Calculations on an adlayer of iPr-amd on Cu(111) (1.41 nm² cell, iPr-amd: N,N'-diisopropylacetamidinate) with r2SCAN+rVV10//rev-vdW-DF2 (remark: not checked against measurements) yield a mean formation energy per adsorbate (0.7 per nm², against CH4(g), NH3(g) and H2(g)) of 6.56 eV, a mean formation energy per adsorbate (1.4 per nm², against CH4(g), NH3(g) and H2(g)) of 6.53 eV and a mean formation energy per adsorbate (2.1 per nm², against CH4(g), NH3(g) and H2(g)) of 7.03 eV.
With optB88-vdW//rev-vdW-DF2, we obtain for C2H5 on W(110) (1.14 nm² cell) a mean formation energy per adsorbate (8.8 per nm², against CH4(g) and H2(g)) of 1.32 eV.
Calculations on CN on Ru(0001) (1.02 nm² cell) with rev-vdW-DF2 yield a mean formation energy per adsorbate (1.0 per nm², against CH4(g), NH3(g) and H2(g)) of 1.68 eV, a mean formation energy per adsorbate (2.0 per nm², against CH4(g), NH3(g) and H2(g)) of 1.70 eV, a mean formation energy per adsorbate (3.9 per nm², against CH4(g), NH3(g) and H2(g)) of 1.74 eV, a mean formation energy per adsorbate (4.9 per nm², against CH4(g), NH3(g) and H2(g)) of 1.84 eV, a mean formation energy per adsorbate (6.9 per nm², against CH4(g), NH3(g) and H2(g)) of 2.02 eV and a mean formation energy per adsorbate (7.9 per nm², against CH4(g), NH3(g) and H2(g)) of 2.11 eV.
Calculations on an adlayer of atomic I on Co(0001) (0.85 nm² cell) with optB88-vdW//rev-vdW-DF2 (remark: not checked against measurements) yield a mean formation energy per adsorbate (8.2 per nm², against I2(g)) of -1.57 eV.
Calculations on an adlayer of N(CH3)2 on Al-terminated θ-CuAl2(001) (1.46 nm² cell) with rev-vdW-DF2 (remark: not checked against measurements) yield a mean formation energy per adsorbate (0.7 per nm², against CH4(g), NH3(g) and H2(g)) of 0.85 eV, a mean formation energy per adsorbate (1.4 per nm², against CH4(g), NH3(g) and H2(g)) of 0.87 eV, a mean formation energy per adsorbate (2.1 per nm², against CH4(g), NH3(g) and H2(g)) of 0.87 eV, a mean formation energy per adsorbate (2.7 per nm², against CH4(g), NH3(g) and H2(g)) of 0.91 eV, a mean formation energy per adsorbate (3.4 per nm², against CH4(g), NH3(g) and H2(g)) of 0.92 eV and a mean formation energy per adsorbate (4.1 per nm², against CH4(g), NH3(g) and H2(g)) of 0.95 eV.
With rev-vdW-DF2, we obtain for CH3O adlayer on the Ni/Si-terminated NiSi(111) surface (1.16 nm² cell) (remark: not checked against measurements; the surface itself rearranges; at best metastable in rev-vdW-DF2; may be far too high, as forms that rebuild the surface were set aside) a mean formation energy per adsorbate (12.1 per nm², against CH4(g), H2O(g) and H2(g)) of 0.89 eV.
Calculations on an adlayer of N(CH3)2 on Si-terminated NiSi2(111) (1.15 nm² cell) with rev-vdW-DF2 (remark: not checked against measurements) yield a mean formation energy per adsorbate (6.1 per nm², against CH4(g), NH3(g) and H2(g)) of 1.68 eV.
With r2SCAN+rVV10//rev-vdW-DF2, we obtain for Hf/N-terminated HfN(100) with additional Hf adatoms on top (1.03 nm² cell) (remark: not checked against measurements; may include the slab's own magnetism; the program warned about an electronic state) a mean formation energy per adsorbate (9.7 per nm², against Hf(s)) of -0.08 eV.